Computed values

Task: estimate the r²SCAN+rVV10 result for the reaction Sr-O + H2 → Sr-H + H-O of one molecule with one Sr-O bond in amorphous SrTiO3 (at one 2.47 Å bond picked for a low product, with the attacked Sr bonded to 8 O, and the leaving O to 1 Ti and 2 Sr at angles of 102° and 117° to the bond, in the product) (remark: a learned potential made the glass; other bonds change too; reducing the cations instead may be far more favourable; the attacked bond doesn't fully break).
Answer: Bader charge of the attacked Sr 1.64 e, Bader charge of the leaving O -1.35 e, Bader charge of the molecule's attacking H -0.65 e and Bader charge of the transferred H 0.60 e